Relaxed structures from a DFT study of an O vacancy holding one H in amorphous Ga-Sn-Zn oxide (Ga:Sn:Zn = 1:2:4)

They can include metastable forms and reference structures, such as a clean host or a free molecule. Learned potentials proposed many of the starting structures, and made any amorphous part.

A periodic cell (Ga10HO94Sn20Zn40, charge +1), relaxed in r2SCAN:
165
Lattice="12.6752 0 0 0 12.6752 0 0 0 12.6752" pbc="T T T"
O 1.746 8.954 0.113
Ga 8.735 12.491 0.149
O 11.933 1.362 0.173
O 8.911 1.606 0.207
O 5.049 6.027 0.182
Zn 5.58 11.499 0.333
O 6.441 8.806 0.47
Sn 8.383 8.359 0.6
O 4.281 0.421 0.696
O 5.864 2.986 0.757
O 0.434 3.77 0.83
O 12.285 10.687 0.881
Ga 7.71 2.717 1.068
Zn 2.441 3.767 1.067
O 2.362 5.788 1.157
Zn 2.434 12.411 1.183
O 10.223 8.735 1.379
O 10.781 5.513 1.48
Sn 0.182 5.768 1.482
Ga 12.543 2.174 1.673
Ga 4.069 6.423 1.686
Zn 10.56 10.711 1.72
O 8.727 11.47 1.68
Zn 2.201 9.2 1.935
O 6.873 0.938 2.061
O 1.306 1.121 2.119
Sn 5.031 1.772 2.109
Zn 5.665 9.046 2.193
O 3.891 8.189 2.256
O 8.292 7.25 2.407
O 5.774 11.023 2.363
O 2.534 11.058 2.538
O 3.376 2.932 2.591
O 8.493 3.36 2.629
O 12.421 7.423 2.647
Zn 10.241 4.185 2.913
Sn 10.344 7.35 2.943
O 5.058 5.628 3.003
O 11.549 2.632 3.138
Sn 7.471 12.013 3.156
Zn 6.828 6.319 3.352
O 10.957 11.743 3.367
O 0.765 5.181 3.453
Zn 4.197 11.28 3.574
O 4.115 0.585 3.672
Zn 10.61 0.941 3.839
Sn 2.289 1.421 3.807
O 1.671 8.878 3.838
O 5.745 2.722 3.854
O 5.98 8.264 3.98
Zn 4.354 4.231 4.086
O 10.426 5.731 4.104
O 8.326 10.322 4.07
Zn 1.175 10.761 4.069
O 8.666 0.746 4.281
Sn 1.017 7.039 4.305
Sn 7.732 2.943 4.422
Zn 3.856 8.394 4.372
Zn 0.129 3.663 4.538
O 10.551 8.624 4.472
O 7.383 5.015 4.796
Sn 10.4 10.527 4.817
O 1.486 12.561 4.816
O 1.926 2.943 4.941
O 6.466 12.2 4.987
O 2.936 6.826 5.08
Zn 5.329 1.143 5.214
Sn 7.253 9.101 5.237
O 3.857 10.237 5.184
O 9.531 3.333 5.284
O 11.507 1.096 5.543
Zn 9.261 5.308 5.546
O 12.338 10.642 5.557
O 8.297 7.511 5.856
O 4.236 4.537 6.029
O 0.035 7.112 5.995
O 7 2.083 6.087
Sn 7.999 0.063 6.259
O 12.088 3.725 6.325
Zn 6.884 6.199 6.339
O 9.326 11.116 6.429
Sn 0.202 12.613 6.435
Ga 10.591 2.413 6.504
Ga 3.883 6.294 6.61
Zn 2.738 2.915 6.714
O 5.419 7.42 6.742
Zn 0.03 8.985 6.73
O 4.355 1.813 6.77
Zn 11.889 5.623 6.761
O 6.612 9.955 6.844
Zn 5.707 3.479 6.863
Sn 3.203 10.585 7.018
O 9.323 1.207 7.247
O 1.919 8.977 7.223
O 9.967 5.67 7.347
Zn 9.682 7.657 7.276
O 1.061 1.536 7.358
O 1.554 11.579 7.484
O 6.553 5.019 7.742
O 11.091 8.851 7.861
O 11.637 12.071 7.974
O 6.959 0.072 8.05
Zn 10.306 10.677 8.166
O 4.166 11.929 8.152
Sn 0.282 3.063 8.307
O 2.134 3.91 8.258
O 3.264 6.584 8.329
Sn 6.096 8.7 8.321
Zn 8.096 1.967 8.515
O 10.961 2.66 8.503
O 8.23 8.358 8.547
O 4.175 9.39 8.462
Sn 4.928 1.042 8.561
O 12.312 5.024 8.691
H 8.486 9.281 8.738
O 6.238 2.587 8.768
Zn 1.563 5.656 9.077
Sn 2.475 8.403 9.105
Zn 10.699 0.65 9.206
Zn 0.713 11.594 9.242
Sn 10.359 4.793 9.27
Ga 6.779 4.279 9.352
O 8.571 3.791 9.506
O 0.849 7.397 9.633
Zn 11.665 7.928 9.709
O 6.44 10.254 9.691
O 3.574 1.875 9.816
Zn 4.572 10.992 9.861
O 10.155 6.654 9.962
O 6.088 7.533 9.994
O 1.998 10.24 9.956
Sn 7.401 11.998 9.979
O 8.853 0.888 10.063
Zn 4.426 6.211 10.114
O 12.26 0.01 10.335
O 5.51 0.192 10.335
O 0.778 2.828 10.28
Ga 2.563 3.339 10.351
Zn 8.402 7.543 10.382
O 5.759 4.821 10.711
O 2.703 5.178 10.684
Ga 10.011 10.336 10.748
O 3.446 7.844 10.864
O 11.639 9.464 10.918
Zn 9.059 2.665 11.237
O 10.661 3.972 11.178
Zn 5.285 8.607 11.52
O 8.752 9.191 11.47
Zn 4.161 1.202 11.573
Zn 12.25 3 11.701
Zn 1.973 6.864 11.845
Ga 2.437 10.289 11.754
O 4.322 10.452 11.792
O 10.23 11.704 12.046
O 7.238 11.85 12.004
O 3.231 2.945 12.168
O 8.399 6.666 12.187
O 1.697 11.976 12.152
Sn 12.288 12.148 12.21
Zn 4.731 4.149 12.273
Zn 6.85 5.535 12.349
O 8.155 4.074 12.503
Zn 9.789 5.242 12.502
O 0.106 6.823 12.476
Zn 12.38 8.815 12.645

A periodic cell (Ga10HO94Sn20Zn40, charge +1), relaxed in HSE06:
165
Lattice="12.6752 0 0 0 12.6752 0 0 0 12.6752" pbc="T T T"
O 1.756 8.978 0.116
O 11.949 1.364 0.17
O 8.887 1.604 0.2
O 5.054 6.012 0.19
Ga 8.722 12.491 0.151
Zn 5.582 11.516 0.336
O 6.455 8.779 0.486
Sn 8.386 8.337 0.608
O 4.284 0.431 0.7
O 5.865 2.972 0.761
O 0.437 3.775 0.838
O 12.272 10.702 0.87
Ga 7.707 2.72 1.073
Zn 2.444 3.762 1.064
O 2.369 5.782 1.169
Zn 2.434 12.414 1.181
O 10.197 8.736 1.402
O 10.799 5.498 1.477
Sn 0.185 5.768 1.494
Ga 12.548 2.178 1.671
Ga 4.076 6.418 1.687
Zn 10.546 10.714 1.713
O 8.715 11.493 1.691
Zn 2.231 9.207 1.935
O 6.858 0.928 2.076
O 1.312 1.132 2.119
Sn 5.034 1.771 2.115
Zn 5.679 9.047 2.206
O 3.906 8.183 2.265
O 8.302 7.231 2.402
O 5.777 11.022 2.375
O 2.542 11.065 2.543
O 3.385 2.915 2.584
O 8.487 3.346 2.638
O 12.405 7.407 2.663
Zn 10.238 4.183 2.909
O 5.06 5.633 3.006
Sn 10.341 7.355 2.951
O 11.556 2.628 3.131
Sn 7.466 12.015 3.166
Zn 6.834 6.311 3.361
O 10.938 11.736 3.37
O 0.772 5.195 3.457
Zn 4.199 11.288 3.588
O 4.113 0.594 3.679
Zn 10.605 0.939 3.845
Sn 2.292 1.411 3.797
O 1.659 8.867 3.824
O 5.754 2.72 3.851
O 5.996 8.266 3.996
Zn 4.37 4.231 4.088
O 10.41 5.736 4.092
O 8.314 10.328 4.08
Zn 1.18 10.758 4.07
O 8.658 0.743 4.285
Sn 1.017 7.042 4.302
Sn 7.732 2.946 4.426
Zn 3.857 8.394 4.378
Zn 0.144 3.658 4.537
O 10.522 8.64 4.462
O 7.385 5.007 4.805
Sn 10.395 10.533 4.814
O 1.467 12.572 4.803
O 1.933 2.921 4.929
O 6.477 12.208 4.994
O 2.921 6.841 5.094
Zn 5.338 1.15 5.216
Sn 7.27 9.095 5.24
O 3.827 10.243 5.199
O 9.529 3.325 5.279
O 11.506 1.091 5.546
Zn 9.262 5.3 5.542
O 12.326 10.646 5.553
O 8.289 7.51 5.871
O 4.243 4.55 6.026
O 0.032 7.108 5.979
O 7.003 2.087 6.079
Sn 8.003 0.075 6.253
O 12.092 3.724 6.321
Zn 6.869 6.199 6.346
O 9.326 11.134 6.409
Sn 0.2 12.614 6.427
Ga 10.595 2.413 6.498
Ga 3.874 6.294 6.612
Zn 2.711 2.862 6.721
Zn 0.02 8.979 6.72
O 4.363 1.813 6.781
Zn 11.889 5.62 6.763
O 5.41 7.413 6.764
O 6.613 9.928 6.837
Zn 5.699 3.48 6.866
Sn 3.197 10.587 7.033
O 9.32 1.214 7.234
O 1.039 1.546 7.349
O 9.97 5.656 7.347
Zn 9.665 7.641 7.309
O 1.904 9.005 7.25
O 1.57 11.609 7.468
O 6.568 5.003 7.742
O 11.083 8.846 7.856
O 6.969 0.072 8.043
O 11.65 12.07 7.964
Zn 10.309 10.677 8.145
O 4.171 11.934 8.145
O 2.12 3.901 8.248
Sn 0.274 3.068 8.305
O 3.248 6.596 8.322
Sn 6.085 8.704 8.32
Zn 8.098 1.96 8.514
O 10.964 2.661 8.493
O 4.168 9.395 8.46
Sn 4.934 1.039 8.56
O 8.212 8.36 8.564
O 12.304 5.014 8.69
O 6.239 2.578 8.771
H 8.458 9.281 8.755
Zn 1.565 5.656 9.073
Sn 2.472 8.405 9.11
Zn 10.7 0.638 9.2
Zn 0.719 11.599 9.229
Ga 6.783 4.267 9.347
Sn 10.359 4.785 9.263
O 8.577 3.792 9.505
O 0.851 7.399 9.624
Zn 11.669 7.939 9.697
O 6.456 10.269 9.666
O 3.584 1.878 9.806
O 10.162 6.643 9.935
Zn 4.59 10.994 9.852
O 6.051 7.555 9.985
O 1.998 10.239 9.952
Sn 7.4 12.007 9.97
O 8.846 0.873 10.056
Zn 4.423 6.221 10.106
O 5.516 0.195 10.324
O 0.778 2.829 10.268
Ga 2.563 3.334 10.335
O 12.25 12.66 10.34
Zn 8.448 7.561 10.393
O 5.774 4.827 10.702
O 2.709 5.169 10.668
Ga 10.005 10.344 10.771
O 3.428 7.846 10.863
O 11.623 9.457 10.923
Zn 9.054 2.671 11.24
O 10.663 3.971 11.164
Zn 5.283 8.614 11.525
O 8.758 9.191 11.501
Zn 4.166 1.214 11.572
Zn 12.261 3.011 11.699
Ga 2.44 10.296 11.744
Zn 1.978 6.847 11.845
O 4.324 10.457 11.786
O 7.238 11.853 11.988
O 10.227 11.714 12.064
O 3.236 2.953 12.154
O 8.413 6.664 12.184
O 1.688 11.973 12.156
Sn 12.285 12.155 12.211
Zn 4.746 4.144 12.263
Zn 6.858 5.541 12.332
O 8.158 4.074 12.515
Zn 9.796 5.23 12.508
O 0.128 6.824 12.502
Zn 12.405 8.827 12.632

A periodic cell (Ga10HO94Sn20Zn40, charge +1), relaxed in r2SCAN:
165
Lattice="12.6752 0 0 0 12.6752 0 0 0 12.6752" pbc="T T T"
O 12.01 1.266 0.087
Ga 8.88 12.404 0.11
O 8.951 1.547 0.182
O 5.023 5.979 0.179
O 1.637 8.939 0.178
Zn 12.28 8.903 0.274
Zn 5.627 11.505 0.389
Sn 8.406 8.352 0.486
O 6.476 8.82 0.463
O 4.259 0.398 0.747
O 5.859 2.943 0.737
O 0.441 3.684 0.783
Ga 7.721 2.647 1.046
Zn 2.447 3.683 1.011
O 12.186 10.801 1.042
O 2.354 5.735 1.091
O 10.328 8.585 1.105
Zn 2.427 12.385 1.261
O 10.785 5.46 1.392
Sn 0.186 5.683 1.377
Ga 12.513 2.085 1.637
Ga 4.061 6.42 1.665
O 8.822 11.42 1.675
Zn 2.178 9.232 1.968
O 6.885 0.923 2.051
Sn 5.032 1.755 2.114
Zn 5.645 9.062 2.142
Zn 10.607 10.555 2.139
O 1.305 1.116 2.154
O 3.857 8.191 2.198
O 8.32 7.282 2.315
O 12.5 7.397 2.443
O 5.816 11.033 2.394
O 3.37 2.946 2.577
O 8.475 3.384 2.587
O 2.546 11.06 2.628
Sn 10.377 7.333 2.76
Zn 10.232 4.179 2.879
O 5.081 5.681 2.986
O 11.539 2.604 3.106
Sn 7.542 12.012 3.157
O 0.741 5.172 3.395
Zn 6.861 6.387 3.358
Zn 4.25 11.305 3.613
O 4.089 0.61 3.68
O 10.717 9.038 3.739
O 10.782 11.764 3.681
O 5.741 2.744 3.831
O 1.627 8.895 3.845
Sn 2.261 1.427 3.856
O 5.912 8.285 3.917
Zn 10.598 0.952 3.956
Zn 4.389 4.262 4.013
O 10.462 5.799 4.018
Zn 1.166 10.81 4.116
Sn 1 7.037 4.22
O 8.273 10.355 4.203
O 8.598 0.877 4.295
Zn 3.815 8.414 4.323
Sn 7.73 2.994 4.397
Zn 0.099 3.678 4.49
O 7.39 5.055 4.784
O 1.462 12.616 4.908
O 1.865 2.948 4.982
O 2.907 6.847 5.048
O 6.412 12.275 4.957
Sn 10.369 10.41 5.113
Zn 5.285 1.208 5.203
O 9.559 3.437 5.201
Sn 7.092 9.12 5.248
O 3.871 10.233 5.194
Zn 9.279 5.427 5.466
O 11.527 1.19 5.65
O 8.313 7.564 5.614
O 12.414 10.71 5.596
O 12.625 7.177 5.87
O 4.216 4.603 5.965
O 6.95 2.192 6.096
Sn 7.904 0.15 6.237
O 12.124 3.808 6.31
Zn 7 6.287 6.41
Ga 10.562 2.55 6.465
O 9.257 11.375 6.518
Sn 0.124 12.565 6.534
Zn 2.85 3.216 6.613
Ga 3.937 6.4 6.562
O 5.475 7.495 6.631
Zn 0.024 9.004 6.7
O 4.278 1.853 6.75
Zn 5.666 3.544 6.832
Zn 11.895 5.725 6.782
O 10.709 9.194 6.912
O 6.704 10.009 6.907
Sn 3.163 10.583 7.013
O 9.191 1.406 7.202
O 1.862 9.01 7.248
O 9.972 5.743 7.323
Zn 9.5 7.737 7.26
O 0.92 1.421 7.645
O 1.581 11.653 7.585
O 6.463 5.073 7.709
O 6.849 0.194 8.052
O 4.133 11.933 8.149
O 11.465 12.147 8.097
O 2.138 3.889 8.249
Zn 10.109 10.655 8.2
Sn 0.237 3.148 8.253
O 3.29 6.611 8.288
O 4.215 9.339 8.327
Zn 7.868 2.091 8.449
O 10.888 2.784 8.432
Sn 6.191 8.717 8.364
Sn 4.852 1.05 8.528
O 8.021 7.837 8.451
O 12.314 5.075 8.683
Zn 10.274 0.775 8.795
O 6.005 2.697 8.81
Zn 1.62 5.688 9.042
Zn 1.718 0.232 9.129
Sn 2.508 8.445 9.12
Sn 10.324 4.792 9.223
Ga 6.725 4.382 9.329
O 8.494 3.833 9.447
O 0.849 7.422 9.493
H 12.206 12.159 9.477
O 3.183 1.537 9.725
O 6.363 10.333 9.717
Zn 4.421 10.893 9.865
O 8.688 0.948 9.982
O 5.911 7.614 10.048
O 2.409 10.302 9.999
Sn 7.252 12.084 10.016
Zn 4.41 6.249 10.128
O 10.259 6.567 10.127
O 0.71 2.826 10.232
O 0.088 12.518 10.236
Ga 2.502 3.284 10.307
Zn 8.483 7.552 10.267
O 5.403 0.276 10.364
O 2.72 5.11 10.633
Zn 11.924 7.485 10.55
Ga 10.12 10.195 10.625
O 5.743 4.857 10.72
O 3.366 7.818 10.922
O 10.613 3.895 11.116
O 11.718 9.369 11.097
Zn 8.999 2.643 11.21
O 8.744 9.207 11.367
Zn 4.079 1.099 11.6
Zn 5.28 8.664 11.551
Zn 12.187 2.936 11.668
O 10.307 11.764 11.743
Ga 2.471 10.211 11.825
Zn 2.035 6.803 11.9
O 4.359 10.423 11.962
O 7.276 11.894 12.023
O 3.256 2.869 12.06
O 8.364 6.655 12.086
Sn 12.327 12.021 12.149
Zn 4.75 4.103 12.251
Zn 6.838 5.535 12.341
O 0.112 6.674 12.294
O 1.715 11.892 12.251
Zn 9.755 5.227 12.405
O 8.13 4.03 12.475

A periodic cell (Ga10HO94Sn20Zn40, charge +1), relaxed in HSE06:
165
Lattice="12.6752 0 0 0 12.6752 0 0 0 12.6752" pbc="T T T"
O 12.018 1.281 0.089
Ga 8.868 12.405 0.106
O 8.925 1.545 0.17
O 5.031 5.96 0.187
O 1.632 8.962 0.187
Zn 12.281 8.939 0.268
Zn 5.623 11.518 0.393
Sn 8.414 8.329 0.488
O 6.494 8.791 0.477
O 5.86 2.928 0.738
O 4.261 0.41 0.751
O 0.443 3.695 0.793
Ga 7.717 2.648 1.048
Zn 2.449 3.682 1.012
O 12.16 10.827 1.032
O 2.359 5.733 1.101
O 10.316 8.586 1.123
Zn 2.427 12.388 1.259
O 10.8 5.455 1.393
Sn 0.189 5.691 1.39
Ga 12.522 2.097 1.637
Ga 4.068 6.417 1.664
O 8.816 11.455 1.686
Zn 2.205 9.232 1.97
O 6.872 0.918 2.065
Sn 5.033 1.758 2.119
Zn 10.588 10.562 2.146
O 1.316 1.133 2.151
O 3.873 8.185 2.204
Zn 5.66 9.064 2.152
O 8.332 7.271 2.311
O 5.82 11.033 2.402
O 12.487 7.385 2.465
O 3.383 2.936 2.571
O 8.474 3.366 2.593
O 2.555 11.064 2.628
Sn 10.379 7.338 2.767
Zn 10.23 4.179 2.872
O 5.082 5.691 2.991
O 11.548 2.603 3.103
Sn 7.536 12.018 3.163
O 0.749 5.187 3.4
Zn 6.87 6.382 3.361
Zn 4.251 11.313 3.626
O 4.086 0.62 3.686
O 10.781 11.757 3.694
Sn 2.263 1.418 3.849
O 5.751 2.742 3.828
O 1.622 8.882 3.835
O 10.685 9.036 3.752
O 5.919 8.299 3.938
Zn 10.595 0.947 3.964
Zn 4.408 4.262 4.012
O 10.448 5.803 4.008
Zn 1.189 10.805 4.129
Sn 1.002 7.038 4.223
O 8.268 10.366 4.197
O 8.591 0.873 4.296
Zn 3.818 8.414 4.335
Sn 7.733 2.986 4.396
Zn 0.113 3.676 4.489
O 7.392 5.04 4.783
O 1.435 12.631 4.89
O 1.874 2.933 4.967
O 6.423 12.279 4.96
O 2.895 6.856 5.062
Sn 10.38 10.415 5.119
Zn 5.295 1.21 5.203
O 9.555 3.424 5.199
Sn 7.118 9.126 5.239
O 3.816 10.249 5.207
Zn 9.276 5.412 5.46
O 8.294 7.557 5.614
O 12.415 10.714 5.604
O 11.521 1.183 5.657
O 12.638 7.168 5.869
O 4.216 4.604 5.969
O 6.955 2.186 6.083
Sn 7.908 0.154 6.232
O 12.126 3.804 6.307
Zn 6.967 6.284 6.395
Ga 10.564 2.549 6.461
O 9.246 11.373 6.502
Sn 0.122 12.566 6.53
Zn 2.853 3.211 6.605
Ga 3.922 6.396 6.569
O 5.456 7.478 6.657
Zn 0.021 8.999 6.694
O 4.289 1.853 6.758
Zn 5.67 3.536 6.833
Zn 11.887 5.719 6.779
O 10.696 9.19 6.889
O 6.678 9.986 6.886
Sn 3.162 10.58 7.038
O 9.188 1.404 7.195
O 9.968 5.735 7.32
Zn 9.482 7.729 7.253
O 1.848 9.036 7.29
O 0.887 1.428 7.644
O 1.607 11.692 7.557
O 6.5 5.046 7.7
O 6.849 0.192 8.044
O 11.475 12.142 8.087
Sn 0.227 3.154 8.248
O 2.119 3.884 8.232
Zn 10.115 10.645 8.19
O 4.143 11.931 8.152
O 3.275 6.617 8.287
O 4.211 9.335 8.331
O 10.884 2.792 8.42
Sn 6.186 8.72 8.358
Sn 4.854 1.044 8.524
Zn 7.867 2.077 8.452
O 8.017 7.867 8.457
O 12.303 5.067 8.679
Zn 10.273 0.767 8.775
O 6.006 2.685 8.811
Zn 1.621 5.682 9.038
Zn 1.7 0.256 9.118
Sn 2.51 8.439 9.134
Sn 10.321 4.786 9.215
Ga 6.731 4.367 9.322
O 8.499 3.826 9.451
O 0.865 7.413 9.518
H 12.202 12.15 9.49
O 3.19 1.545 9.711
O 6.375 10.351 9.693
Zn 4.428 10.883 9.862
O 8.681 0.922 9.972
O 5.894 7.636 10.037
O 2.416 10.289 10.001
Sn 7.239 12.095 10.011
Zn 4.412 6.257 10.12
O 10.263 6.557 10.102
O 0.709 2.83 10.22
O 0.083 12.503 10.242
Ga 2.5 3.279 10.295
Zn 8.517 7.576 10.263
O 5.407 0.291 10.358
O 2.727 5.097 10.617
Zn 11.927 7.475 10.559
Ga 10.117 10.203 10.64
O 5.757 4.864 10.708
O 3.36 7.812 10.927
O 10.614 3.897 11.104
O 11.7 9.351 11.099
Zn 8.997 2.649 11.211
O 8.751 9.208 11.393
Zn 4.094 1.119 11.602
Zn 5.283 8.663 11.564
Zn 12.2 2.96 11.668
Ga 2.466 10.216 11.823
O 10.31 11.774 11.753
Zn 2.033 6.772 11.887
O 3.261 2.878 12.049
O 4.356 10.425 11.961
O 7.273 11.893 12.008
O 8.381 6.652 12.081
Zn 4.767 4.096 12.237
Sn 12.319 12.045 12.158
Zn 6.848 5.542 12.325
O 0.122 6.657 12.31
O 1.696 11.887 12.258
Zn 9.76 5.216 12.412
O 8.132 4.031 12.486

A periodic cell (Ga10HO94Sn20Zn40, charge +1), relaxed in r2SCAN:
165
Lattice="12.6752 0 0 0 12.6752 0 0 0 12.6752" pbc="T T T"
Zn 12.627 8.678 0.053
O 11.889 1.338 0.213
O 8.892 1.59 0.177
O 5.035 6.037 0.195
O 1.858 8.999 0.189
Ga 8.752 12.466 0.201
Zn 5.549 11.508 0.373
Sn 8.137 8.276 0.454
O 6.268 8.878 0.466
O 4.253 0.435 0.728
O 5.862 2.996 0.752
O 0.433 3.721 0.833
O 10.113 8.659 0.791
O 12.179 10.639 0.863
Ga 7.718 2.722 1.072
Zn 2.443 3.691 1.111
O 2.402 5.715 1.179
Zn 2.417 12.427 1.223
O 10.782 5.574 1.346
Sn 0.239 5.704 1.432
Ga 12.502 2.156 1.71
Ga 4.086 6.418 1.718
O 8.798 11.491 1.754
O 6.883 0.933 2.047
Zn 2.218 9.25 2.015
Zn 10.625 10.645 2
Sn 5.048 1.777 2.123
O 1.298 1.152 2.15
Zn 5.597 9.097 2.238
O 8.275 7.272 2.256
O 3.854 8.172 2.311
O 5.763 11.058 2.397
O 12.498 7.425 2.451
O 3.394 2.934 2.634
O 8.495 3.391 2.623
Sn 10.367 7.348 2.585
O 2.506 11.104 2.604
Zn 10.221 4.254 2.861
O 5.109 5.648 3.011
O 11.511 2.685 3.146
Sn 7.483 12.039 3.197
O 10.668 9.15 3.334
Zn 6.869 6.37 3.432
O 0.703 5.191 3.453
Zn 4.187 11.314 3.622
O 10.941 11.82 3.574
O 4.116 0.609 3.701
Sn 2.287 1.427 3.844
O 5.781 2.735 3.849
Zn 10.581 0.986 3.935
O 1.608 8.914 3.873
O 10.374 5.887 3.952
O 5.965 8.26 3.957
Zn 4.422 4.247 4.073
O 8.247 10.346 4.149
Zn 1.081 10.781 4.113
O 8.625 0.853 4.307
Sn 0.986 7.056 4.253
Sn 7.767 2.998 4.443
Zn 3.844 8.39 4.407
Zn 0.089 3.654 4.546
O 7.392 5.043 4.843
O 1.467 12.572 4.843
Sn 10.333 10.406 4.858
O 1.878 2.943 4.965
O 6.454 12.272 5.013
O 2.891 6.834 5.082
Zn 5.337 1.207 5.224
O 3.896 10.229 5.203
O 9.579 3.44 5.271
Sn 7.155 9.103 5.279
Zn 9.308 5.442 5.477
O 11.545 1.202 5.595
O 12.317 10.627 5.644
O 8.31 7.512 5.674
O 12.565 7.201 5.877
H 10.176 8.98 5.902
O 4.233 4.57 6.006
O 7.004 2.169 6.117
Sn 7.976 0.14 6.295
O 12.109 3.797 6.348
Ga 10.582 2.5 6.526
Zn 7.014 6.282 6.505
O 9.309 11.295 6.459
Sn 0.189 12.635 6.457
Ga 3.944 6.353 6.58
Zn 2.811 3.092 6.657
O 5.457 7.492 6.678
O 4.346 1.873 6.767
Zn 11.911 5.7 6.798
Zn 0.081 8.97 6.786
Zn 5.724 3.533 6.861
O 6.621 10.029 6.875
Sn 3.22 10.596 7.028
O 1.972 8.964 7.211
O 9.305 1.313 7.26
Zn 9.614 7.764 7.281
O 1.038 1.498 7.448
O 9.984 5.733 7.35
O 1.538 11.555 7.491
O 6.446 5.077 7.799
Zn 10.559 10.57 7.771
O 11.623 12.099 8.025
O 6.919 0.147 8.091
O 11.163 8.797 8.053
O 2.147 3.931 8.242
O 4.148 11.97 8.155
Sn 0.297 3.09 8.286
O 3.318 6.607 8.305
O 8.069 7.949 8.406
Sn 6.207 8.746 8.367
Zn 8.073 1.992 8.546
O 10.964 2.71 8.519
O 4.214 9.423 8.482
Sn 4.887 1.091 8.557
O 12.333 5.053 8.687
O 6.213 2.612 8.81
Zn 1.615 5.672 9.03
Sn 2.507 8.424 9.107
Zn 10.707 0.677 9.22
Sn 10.378 4.776 9.245
Zn 0.761 11.681 9.268
Ga 6.773 4.296 9.374
O 8.563 3.792 9.52
O 0.876 7.391 9.515
O 6.489 10.35 9.691
O 3.517 1.865 9.817
Zn 11.707 7.836 9.79
Zn 4.563 10.991 9.84
O 8.85 0.784 10.046
Zn 4.473 6.239 10.032
O 5.949 7.625 10.04
O 1.992 10.262 9.969
Sn 7.28 12.116 10.063
O 10.231 6.556 10.156
Zn 8.436 7.552 10.213
O 0.769 2.873 10.273
Ga 2.554 3.339 10.347
O 12.274 0.061 10.368
O 5.434 0.249 10.373
O 2.771 5.164 10.647
O 5.737 4.817 10.723
O 3.378 7.837 10.883
O 11.782 9.328 11.051
O 10.675 3.922 11.153
Zn 9.071 2.7 11.267
O 8.591 9.234 11.345
Zn 5.141 8.61 11.538
Zn 4.118 1.213 11.597
Zn 12.245 2.94 11.699
Zn 2.086 6.697 11.831
Ga 10.239 9.803 11.819
Ga 2.429 10.325 11.763
O 4.301 10.511 11.777
O 8.264 6.652 12.002
O 10.194 11.65 11.996
O 7.214 11.887 12.069
O 3.206 2.937 12.174
O 1.651 11.982 12.204
Sn 12.252 12.14 12.228
Zn 4.678 4.171 12.275
Zn 9.804 5.359 12.304
Zn 6.815 5.452 12.349
O 0.234 6.714 12.395
O 8.195 4.088 12.524
